A C atom (in a molecule with no bond to the surface; bonded to 2 C and Si) of intact adsorbed SiPh(OMe)3 on α-cristobalite SiO2(101) surface with 4.9 single silanol groups per nm² (surface coverage 0.61 nm⁻²) was studied in r²SCAN ΔSCF on r²SCAN+rVV10 geometries (remark: not checked against measurements), where its core-level C 1s binding-energy shift (relative to C bonded to 2 C and Si in gaseous SiPh(OMe)3) equals 0.78 eV, its initial-state part of the C 1s shift (relative to C bonded to 2 C and Si in gaseous SiPh(OMe)3) equals 1.29 eV and its final-state (screening) part of the C 1s shift (relative to C bonded to 2 C and Si in gaseous SiPh(OMe)3) equals -0.51 eV. A C atom (bonded to O and 2 C) of intact adsorbed hexafluoroacetylacetone (enol) on (2×2)-O/Ru(0001) (0.25 ML, hcp hollow) (surface coverage 0.99 nm⁻²) was studied in r²SCAN ΔSCF on r²SCAN+rVV10 geometries (remark: not checked against measurements), where its core-level C 1s binding-energy shift (relative to C bonded to O and 2 C in gaseous Hhfac, 1.31, 1.36 and 1.52 Å from its heavy neighbours, after adding the adsorbate-free surface's work function) equals -3.35 eV, its initial-state part of the C 1s shift (relative to C bonded to O and 2 C in gaseous Hhfac, 1.31, 1.36 and 1.52 Å from its heavy neighbours, after adding the adsorbate-free surface's work function) equals -0.30 eV and its final-state (screening) part of the C 1s shift (relative to C bonded to O and 2 C in gaseous Hhfac, 1.31, 1.36 and 1.52 Å from its heavy neighbours, after adding the adsorbate-free surface's work function) equals -3.05 eV.